First-principles data

alpha-SnO (space group P4/nmm); DFT (r2SCAN); average electron effective mass 0.31 m₀
Cl3 In2 Tl1 (space group Cmcm); DFT (r2SCAN); average electron effective mass 0.36 m₀
I3 Li1 (space group P42/m); r2SCAN+D4; average electron effective mass 0.41 m₀
As1 Mn1 Rb1 (space group P4/nmm); r2SCAN+rVV10; average electron effective mass 0.31 m₀
Hg1 Mg1 O2 (space group R-3m); DFT (r2SCAN); average electron effective mass 0.49 m₀
S3 Sn1 Sr1 (space group Pnma); DFT (r2SCAN); average electron effective mass 0.66 m₀
sinoite (Si2ON2); DFT (r2SCAN); average electron effective mass 0.47 m₀
Li8 O6 Zr1 (space group R-3); DFT (r2SCAN); average electron effective mass 2.98 m₀
P2 Se6 Zn2 (space group C2/m); r2SCAN+rVV10; average electron effective mass 0.21 m₀
As1 Br5 Ca2 Sn1 (space group P3m1); r2SCAN+rVV10; average electron effective mass 0.17 m₀
K1 Sb1 Sn1 (space group R3m); r2SCAN+rVV10; average electron effective mass 0.27 m₀
N2 W1 Zn1 (space group R3m); r2SCAN+rVV10; average electron effective mass 0.47 m₀
NaCaSb (space group Pnma); r2SCAN+rVV10; average electron effective mass 0.70 m₀
Ba1 O1 (space group Cmcm); DFT (r2SCAN); average electron effective mass 0.59 m₀ [measured: Ba1 O1 (phase not stated): electron mass 0.86 m_e (500 to 700 K, polaron, Hall mobility)]
Cu1 Te2 Y1 (space group P3m1); r2SCAN+rVV10; average electron effective mass 0.55 m₀
Hg4 S6 Si1 (space group Cc); DFT (r2SCAN); average electron effective mass 0.15 m₀
F4 Fe1 I1 Tl2 (space group P21/c); DFT (r2SCAN) (remark: or more); average electron effective mass 50.00 m₀
Cl1 Ga1 Se1 (space group P63mc); DFT (r2SCAN); average electron effective mass 0.21 m₀
Ge1 Te1 (space group Pnma); r2SCAN+rVV10; average electron effective mass 0.24 m₀
Li2CaSbH (space group P4/mmm); DFT (r2SCAN); average electron effective mass 0.62 m₀
Br2 Se1 Zn2 (space group I-4m2); DFT (r2SCAN); average electron effective mass 0.25 m₀
BaYCuTe3 (space group Cmcm); DFT (r2SCAN); average electron effective mass 0.52 m₀
Al1 Ga1 Sb2 (space group Pmc21); r2SCAN+rVV10; average electron effective mass 0.16 m₀
Au1 Na2 Sb1 (space group Cmcm); r2SCAN+rVV10; average electron effective mass 0.23 m₀
alpha-BiI (space group C2/m); r2SCAN+D4; average electron effective mass 0.24 m₀
In5 Se8 Tl3 (space group P422); r2SCAN+rVV10; average electron effective mass 0.43 m₀
Cs2 O3 Sn2 (space group C2/c); r2SCAN+rVV10; average electron effective mass 0.35 m₀
CdSc2Se4 (space group Fd-3m); r2SCAN+rVV10; average electron effective mass 0.26 m₀
Cl1 Cu1 Hg1 Se1 (space group Pmc21); r2SCAN+D4; average electron effective mass 0.37 m₀
KCrO2 (space group R-3m); r2SCAN+U+rVV10; average electron effective mass 2.41 m₀
Ba1 P2 Pb2 (space group P63/mmc); r2SCAN+rVV10; average electron effective mass 0.14 m₀
Ba4 O12 Sn3 Ti1 (space group Im-3m); DFT (r2SCAN); average electron effective mass 0.36 m₀